Calculated properties

## clean Ru(0001) surface, reaction [C4H9N]H* + Hf(NMe2)4 → [C4H9N]Hf(NMe2)3* + HNMe2 (Hf(NMe2)4 = tetrakis(dimethylamido)hafnium) at a full inhibitor layer of butylamine (bound by BuNH2 → C4H10N* + ½ H2; 2.5 per nm²), 1.57 nm² cell
optB88-vdW//r2SCAN+rVV10 results
remark: not checked against measurements; an unconfirmed saddle
saddle-point energy relative to the isolated reactants: -0.08 eV
activation energy E_a referenced to the adsorbed state: 1.14 eV

## amorphous SiO2 with 4.1 OH per nm², reaction [C4H9O3P]H* + HfCp2Me2 → [C4H9O3P]Hf(C5H5)2Me* + CH4 (HfCp2Me2 = bis(cyclopentadienyl)dimethylhafnium) at a full inhibitor layer of butylphosphonic acid (bound by BuPO3H2 + OH* → PC4H10O3* + H2O; 3.4 per nm²), less one molecule per cell,, 1.45 nm² cell
HSE06-D3(BJ)//r2SCAN+rVV10 results
remark: not checked against measurements; one patch of a glass that a learned potential made; the slab has a lower form
saddle-point energy relative to the isolated reactants: -0.17 eV
activation energy E_a referenced to the adsorbed state: 0.74 eV
ΔE, separated reactants → adsorbed products: -2.90 eV
reaction energy to the fully separated products, referenced to the separated reactants: -2.61 eV

## amorphous Si3N4 with 4.3 NH2 and 4.3 NH per nm², reaction [C4H11N]* + HfCl4 → [C4H11N]·HfCl4 at a full inhibitor layer of butylamine (bound by BuNH2 → C4H11N*; 1.7 per nm²), less one molecule per cell,, 1.16 nm² cell
HSE06-D3(BJ)//r2SCAN+rVV10 results
remark: not checked against measurements; its edge-sharing tetrahedra may be unusually reactive; one patch of a glass that a learned potential made; the reference layer relaxed to a lower form; the slab has a lower form
saddle-point energy relative to the isolated reactants: -0.58 eV
activation energy E_a referenced to the adsorbed state: 2.36 eV
ΔE, separated reactants → adsorbed products: -0.72 eV
reaction energy to the fully separated products, referenced to the separated reactants: 0.79 eV

## a-Al2O3 slab with 7.2 surface OH per nm², reaction O-H* + GaMe3 → O-GaMe2* + CH4 (GaMe3 = trimethylgallium) at a full inhibitor layer of (dimethylamino)trimethylsilane (bound by SiMe3(NMe2) + H* → SiC3H9* + C2H7N; 2.7 per nm²), less one molecule per cell,, 1.11 nm² cell
ωB97M-V//r2SCAN+rVV10 results
remark: not checked against measurements; one patch of a glass that a learned potential made; the slab has a lower form
saddle-point energy relative to the isolated reactants: -0.79 eV
activation energy E_a referenced to the adsorbed state: 0.51 eV
E_TS(inhibited) − E_TS(uninhibited), each at its best site: -0.06 eV
ΔE, separated reactants → adsorbed products: -2.71 eV
reaction energy to the fully separated products, referenced to the separated reactants: -2.43 eV

## clean W(110) surface, reaction Hf(MeCp)2Me(OMe) → Hf(MeCp)2(OMe)* + Me* (Hf(MeCp)2Me(OMe) = methoxo(methyl)bis(methylcyclopentadienyl)hafnium) at a full inhibitor layer of ethanol (bound by EtOH → C2H5O* + ½ H2; 6.7 per nm²), less one molecule per cell,, 1.48 nm² cell
r2SCAN+rVV10 results
remark: not checked against measurements; an unconfirmed saddle; the reference layer relaxed to a lower form
saddle-point energy relative to the isolated reactants: 1.53 eV
activation energy E_a referenced to the adsorbed state: 2.25 eV
E_TS(inhibited) − E_TS(uninhibited), each at its best site: 4.62 eV

## a-HfO2 slab with 6.7 surface OH per nm², reaction Hf(NMe2)4 → HfC8H24N4(H)* (in which the surface's O-H bond parts, with what it took from the surface in brackets; Hf(NMe2)4 = tetrakis(dimethylamido)hafnium) at a full inhibitor layer of butylamine (bound by BuNH2 + OH* → C4H10N* + H2O; 4.2 per nm²), 1.19 nm² cell
r2SCAN+rVV10 results
remark: not checked against measurements; an unconfirmed saddle; one patch of a glass that a learned potential made
saddle-point energy relative to the isolated reactants: 0.16 eV
activation energy E_a referenced to the adsorbed state: 0.91 eV
E_TS(inhibited) − E_TS(uninhibited), each at its best site: 2.62 eV